transition-state theory with Eckart tunneling on ωB97M-V//ωB97X-D3(BJ) gives the gas-phase protolysis MoH2(EtCp)2 + HCOOH → MoH2(EtCp)(HCOO) + EtCpH (EtCpH: 1-ethylcyclopentadiene) (remark: this method missed its lab check on rates) a log10 k_HPL at 100 °C (k in cm³/molecule/s) of -35.1, a log10 k_HPL at 200 °C (k in cm³/molecule/s) of -30.9, a log10 k_HPL at 300 °C (k in cm³/molecule/s) of -28.1 and a log10 k_HPL at 400 °C (k in cm³/molecule/s) of -26.2.

r²SCAN with half a core hole predicts that an O atom (of a hydroxyl; neighbours Zn at 1.92 Å (which has 4 O), Zn at 2.11 Å (4 O), Zn at 2.21 Å (4 O); H at 0.976 Å; 0.98 Å from the defect) at interstitial H (charge +1; as a hydroxyl; nearest metals Zn at 2.4 Å, Zn at 2.4 Å, Zn at 2.4 Å, Zn at 2.7 Å and Ga at 2.7 Å) in amorphous Ga-Zn mixed oxide with a molar Ga-to-Zn ratio of 1:1 (1 eV broadening, energies calibrated against the measured ZnO peak) (remark: such values missed their lab check; a learned potential made the glass) has an O K-edge absorption onset at a cross section of 0.25 Mb of 533.73 eV, an intensity-weighted mean energy of the O K-edge absorption (528–548 eV) of 539.96 eV, a photon energy of the 1st of 2 absorption maxima at the oxygen K edge of 536.7 eV and an O K-edge XAS peak position (peak 2 of 2) of 538.8 eV.

harmonic transition-state theory on r²SCAN+rVV10//rev-vdW-DF2 predicts that the loss of one F atom from adsorbed CF2 to the Mo(110) surface, leaving CF* and F* (remark: the same calculation in rev-vdW-DF2 missed its lab check on barriers; no saddle, as the path falls straight to the products) has a log10 k_f(200 °C) in s⁻¹ of 12.3, a log10 k_f(300 °C) in s⁻¹ of 12.3, a log10 k_f(400 °C) in s⁻¹ of 12.4 and a log10 of the reverse rate constant in s⁻¹ at 300 °C, per site at unit coverages of -9.6.

LAK on r²SCAN geometries gives GaAs (F-43m) with Ca on 1.56% of the Ga sites (3.4×10²⁰ cm⁻³) (periodic array of neutral dopants, at the undoped r2SCAN lattice, no spin-orbit coupling) (remark: not checked against measurements) an unfolded-band spectral weight at k_F of 69 %, a fraction of the band's weight on calcium at the Fermi surface of 3.5 % and a host band weight on the substitution site before doping (at the Fermi surface) of 0.4 %.

optB88-vdW//rev-vdW-DF2 predicts that Al(iPr-amd)Cl2 adsorbed on Al/Cu-terminated η2-CuAl(001) (axes b < c < a) (iPr-amd: N,N'-diisopropylacetamidinate) (remark: the same calculation in rev-vdW-DF2 missed its lab check) has an E_ad (negative = bound) of -1.84 eV and a formation energy E_f with respect to solid aluminum and gaseous CH4, NH3, HCl and H2 of 0.80 eV.

HSE06 ΔSCF on r²SCAN+rVV10 geometries gives a surface Zn atom (bonded to 3 O, and to C of the adsorbate; 0.3 Å above the adsorbate-free surface's top heavy atom) beside the adsorbed product of the step InMe3 → InMe2* + Me* on clean wz-ZnO(10-10) surface (at a coverage of 0.75/nm²) (remark: its lab check passed, but had no case like this; its calibration, in a metal, may not carry over; the product may have lower forms) a Zn 2p3/2 core-level binding energy (CLBE, from the surface's pre-adsorption vacuum level, aligned to one measured peak) of 1025.80 eV.

DFT-r2SCAN predicts that Li on the Mg site adjacent to an O vacancy in rock-salt MgO (charge +1, atom: Li with 5 O at 1.92 to 2.15 Å, part of the defect) has a Li Bader charge q (ground state) of 0.85 e.

ωB97X-D3(BJ) gives the first-order saddle point on the gas-phase ligand-exchange pathway from TaHI4 + SiH4 to TaH2I3 + SiH3I (on the S = 0 spin surface) a bond-breaking Ta···I distance of 2.80 angstrom, a Mayer bond index of the breaking Ta···I bond of 0.69, a bond-breaking Si···H distance of 1.72 angstrom, a Mayer bond index of the breaking Si···H bond of 0.36, a Ta···H separation in the nascent bond of 1.81 angstrom and a Mayer bond order of the developing tantalum–hydrogen bond of 0.52.

transition-state theory with Eckart tunneling on ωB97M-V//ωB97X-D3(BJ) gives the gas-phase protolysis Ir(CH2CHCHCH2)Cp + N2H4 → Ir(CH2CHCHCH2)(NH2NH) + CpH (remark: this method missed its lab check on rates) a log10 k_HPL at 100 °C (k in cm³/molecule/s) of -36.1, a log10 k_HPL at 200 °C (k in cm³/molecule/s) of -31.6, a log10 k_HPL at 300 °C (k in cm³/molecule/s) of -28.6 and a log10 k_HPL at 400 °C (k in cm³/molecule/s) of -26.5.

DFT-r2SCAN gives Zn on Si's site next to interstitial C in diamond cubic Si [Fd-3m] (net spin 0 μB at charge 0 and 1 μB at charge -1, in a metastable form at charge -1) (remark: it has rearranged away from the named sites; the same atoms are lower as another defect; one charge would lose its carrier to a band; such barriers missed their lab check, and real ones can be far lower) a Marcus barrier height for electron trapping at the defect with charge 0 of 0.09 eV.

LAK on r²SCAN geometries predicts that an In atom (bonded to 6 O; 3.16 Å from the defect) at an O vacancy holding two H (charge +2; as one H on metal and a hydroxyl; the missing O was bonded to 3 In; nearest metals In at 2.2 Å, In at 2.3 Å, In at 2.4 Å, In at 3.2 Å and In at 3.2 Å) in In2O3 with an amorphous structure (remark: such values missed their lab check, which had only other elements; a learned potential made the glass) has a QCC C_Q for In-115 of -71 MHz.

r²SCAN+rVV10 predicts that a bilayer of GaSe-type GaInS2 (S-Ga-In-S from the bottom) on HfSe2 midway between AbC AccA and AbC BaaB stacking (sites labeled bottom to top, uppercase for anions and lowercase for cations, strained to the same lattice parameter) (remark: not checked against measurements) has an energy relative to AbC AccA stacking of 19.16 meV per unit cell, an interlayer separation measured between the facing planes of atoms of 3.269 angstrom and an out-of-plane potential difference (top minus bottom, in vacuum) of -367.2 mV.